bare amorphous InGaZnO4, surface Zn atom (bonded to 3 O, and to O of the adsorbate; 1.5 Å below the adsorbate-free surface's top heavy atom) beside intact adsorbed AlMe2(OiPr), coverage 0.86 per nm²
functional: PBEsol ΔSCF on r2SCAN+rVV10 geometries
remark: its lab check passed, but had no case like this; one small patch, and a learned potential made the glass; its calibration, in a metal, may not carry over
core-level Zn 2p3/2 binding energy (from the vacuum level of the adsorbate-free surface, calibrated to one measured line): 1027.10 eV